AgAu12Zn3 in P4/mmm, no. 123 was studied in DFT (r2SCAN), where its perceptual lightness L* equals 84, its color coordinate a* equals 15, its CIELAB yellow-blue coordinate b* equals 16 and its CIE 1976 a,b chroma equals 22.

Within DFT (r2SCAN), LaPdCuIn in R3m, no. 160 is found to have a perceptual lightness L* of 72, a color coordinate a* of 5, a CIELAB yellow-blue coordinate b* of 5 and a CIE 1976 a,b chroma of 7.

Co4PdSe8 in F-43m, no. 216 was studied in DFT (r2SCAN), where its perceptual lightness L* equals 73, its color coordinate a* equals -2, its CIELAB yellow-blue coordinate b* equals 2 and its CIE 1976 a,b chroma equals 3.

VMnFeGe in F-43m, no. 216 was studied in DFT (r2SCAN), where its perceptual lightness L* equals 84, its color coordinate a* equals 4, its CIELAB yellow-blue coordinate b* equals -3 and its CIE 1976 a,b chroma equals 5.

Ba2ZnPtO6 in Fm-3m, no. 225 was studied in DFT (r2SCAN), where its perceptual lightness L* equals 40, its color coordinate a* equals 22, its CIELAB yellow-blue coordinate b* equals -9 and its CIE 1976 a,b chroma equals 24.

YRh2B2 in I4/mmm, no. 139 was studied in DFT (r2SCAN), where its perceptual lightness L* equals 73, its color coordinate a* equals 1, its CIELAB yellow-blue coordinate b* equals 3 and its CIE 1976 a,b chroma equals 3.

Within DFT (r2SCAN), Y8CSe3S4 in R-3m, no. 166 is found to have a perceptual lightness L* of 63, a color coordinate a* of 15, a CIELAB yellow-blue coordinate b* of 17 and a CIE 1976 a,b chroma of 23.

Within DFT (r2SCAN), BaMgPd in Pnma, no. 62 is found to have a perceptual lightness L* of 74, a color coordinate a* of 7, a CIELAB yellow-blue coordinate b* of 0.00 and a CIE 1976 a,b chroma of 7.

LaCuIn6 in P4/mmm, no. 123 was studied in DFT (r2SCAN), where its perceptual lightness L* equals 84, its color coordinate a* equals 1, its CIELAB yellow-blue coordinate b* equals -3 and its CIE 1976 a,b chroma equals 3.

NbP2 in C2/m was studied in DFT (r2SCAN), where its perceptual lightness L* equals 74, its color coordinate a* equals 0.00, its CIELAB yellow-blue coordinate b* equals 1 and its CIE 1976 a,b chroma equals 1.

Within DFT (r2SCAN), VNi15Sn4 in P4/mmm is found to have a perceptual lightness L* of 84, a color coordinate a* of -1, a CIELAB yellow-blue coordinate b* of 8 and a CIE 1976 a,b chroma of 8.

Sr2Ir4Sn3Bi in P-4m2, no. 115 was studied in DFT (r2SCAN), where its perceptual lightness L* equals 77, its color coordinate a* equals 1, its CIELAB yellow-blue coordinate b* equals 11 and its CIE 1976 a,b chroma equals 11.

MnNi3 in P63/mmc, no. 194 was studied in DFT (r2SCAN), where its perceptual lightness L* equals 81, its color coordinate a* equals 0.00, its CIELAB yellow-blue coordinate b* equals 1 and its CIE 1976 a,b chroma equals 1.

Zr2Se in P63/mmc, no. 194 was studied in DFT (r2SCAN), where its perceptual lightness L* equals 75, its color coordinate a* equals -2, its CIELAB yellow-blue coordinate b* equals 6 and its CIE 1976 a,b chroma equals 6.

Within DFT (r2SCAN), Au6ZnSn2 in Cmmm, no. 65 is found to have a perceptual lightness L* of 90, a color coordinate a* of 0.00, a CIELAB yellow-blue coordinate b* of 2 and a CIE 1976 a,b chroma of 2.

Within DFT (r2SCAN), Sc6Rh5Pd in Immm, no. 71 is found to have a perceptual lightness L* of 73, a color coordinate a* of 7, a CIELAB yellow-blue coordinate b* of 21 and a CIE 1976 a,b chroma of 22.